ZrZnPbAl (Pmmm), -1.6% biaxial strain in the (001) plane; optB86b-vdW; N(E) within ~0.2 eV of E_F: 0.437 states/eV per atom
PbCd4Se5 (#44); PBEsol+D3(BJ); calculated VBM–CBM gap: 1.2 eV
TiNiAl (P63/mmc); PET-OMat-S (machine-learned potential); bulk elastic modulus: 132 GPa
C6H11NO2 (#33), at 6 GPa; rVV10 (remark: doubtful); harmonic average of the effective mass of holes over crystal directions: 1.761 m₀
FeCuC5N6O (#107); PBEsol+SOC; magnetic moment per atom: 0.1 μB per atom
Y4CuZn (#123); vdW-DF-C09; N(E) within ~0.2 eV of E_F: 1.345 states/eV per atom
Zr3IrCoNiAl3 (P-6); LAK; N(E) within ~0.2 eV of E_F: 0.473 states/eV per atom
AgHBr2 (#140); SG4; E_f: -0.2 eV atom⁻¹